Calculated properties

- cubic NbVMo2 in Fm-3m, neutral Mo antisite on the Nb site (Mo_Nb), 32-atom cell: r2SCAN meta-GGA mean outward shift of the defect site's first shell of neighbours -0.025 Å, largest shift of a host atom 0.025 Å